Computed values

Task: estimate the mBEEF result for Br5 Cl1 Rb2 Zr1 (No. 107).
Answer: formation energy from the elements -1.99 eV atom⁻¹

Q: What does MACE-MPA-0 (machine-learned potential) give for Ca1 Cd2 Li2 Te4 (No. 12)?
A: The formation energy from the elements is -0.82 eV atom⁻¹.

Q: What does DFT-HSE06 give for YLu3Al4 (Im-3m)?
A: The formation energy from the elements is -0.44 eV atom⁻¹.

Q: What does DFT-PBEsol give for NaAlSe2O8 (C2/m)?
A: The formation energy from the elements is -1.39 eV atom⁻¹.

Q: What does PET-OMat-S+D3(BJ) (machine-learned potential) give for chalcopyrite MgSiN2 (I-42d)?
A: The formation energy from the elements is -1.33 eV atom⁻¹.

Q: What does PET-MAD-S 1.6 (machine-learned potential) give for Hf2 Mg1 Zr1 (No. 99)?
A: The formation energy from the elements is 0.07 eV atom⁻¹.

Q: What does PET-OMAD-S+D3(BJ) (machine-learned potential) give for Al5 As2 N2 P1 (No. 160)?
A: The formation energy from the elements is -0.50 eV atom⁻¹.

Task: estimate the DFT-HSE06 result for Cu2TiTe3 (Imm2).
Answer: formation energy from the elements -0.38 eV atom⁻¹